At the rVV10 level, rhombohedral Cu₂TeI₆ (space group R-3, No. 148) (remark: doubtful) shows a harmonic mean of the directional hole effective masses of 0.484 m₀.

At the GGA-PBEsol level, orthorhombic PdAuNiIn (space group Pmmm, No. 47) shows a bulk modulus B of 168 GPa.

According to M06-SX, rhombohedral ordered BeZnSe₁.₅Te₀.₅ (space group R3m, No. 160) has a calculated minimum direct energy gap of 2.108 eV.

At the TM level, tetragonal Ti₂WIn (space group P4/mmm, No. 123) (+1% [110] uniaxial strain) shows a mean atomic volume of 17.3 Å^3/atom.

At the PET-OMat-S (machine-learned potential) level, Ba5Ta4O15 (space group P-3m1) (remark: without LO-TO splitting) shows a highest phonon wavenumber at q = 0 (without LO–TO splitting) of 831 cm⁻¹.

At the GGA-PBEsol level, hexagonal Cu₆ZnGe (space group P-6m2, No. 187) shows an average DOS within approximately ±0.2 eV of the Fermi level of 0.296 states/eV per atom.

According to HSE06, monoclinic ordered Si₀.₅Ge₀.₁₂₅Sn₀.₃₇₅ (space group P2, No. 3) (+2.4% [001] uniaxial strain) (remark: doubtful) has a calculated bandgap energy of 0.21 eV.

At the TM level, tetragonal LaMnPb (space group P4/nmm, No. 129) (remark: not the ground state) shows an average DOS within approximately ±0.2 eV of the Fermi level of 0.792 states/eV per atom, a spin polarization near the Fermi level of -29.61 % and a largest local spin magnetic moment μ_spin of 3.730 Bohr magnetons.

According to r2SCAN+D3(BJ)-ATM, tetragonal AlP (space group P4₂/mnm, No. 136) (+3% (100) biaxial strain, out-of-plane dimension fixed) has a wavenumber of the lowest-lying optical phonon at the Brillouin zone centre (negative if imaginary) of 66.02 cm⁻¹, an average high-frequency dielectric constant of 7.176 and a direction-averaged n(0) of 2.679. Measurements on unstrained AlP (sphalerite, F-43m) find an electronic permittivity of 7.5 (derived from refractive index measurements). Measurements on unstrained AlP (zincblende, F-43m) find a refractive index of 3 (at 500 nm).

According to GGA-PBEsol, Mo6Sn2O (space group Fm-3m) has a bulk modulus B of 218 GPa.

According to HSE06, hexagonal SrPdZn (space group P-6m2, No. 187) has a wavenumber of the lowest-lying optical phonon at the Brillouin zone centre (negative if imaginary) of 88.54 cm⁻¹.

At the GGA-PBEsol level, orthorhombic ordered BaScAgTe₂.₅Se₀.₅ (space group Amm2, No. 38) (remark: doubtful) shows a static dielectric constant κ of 25.9.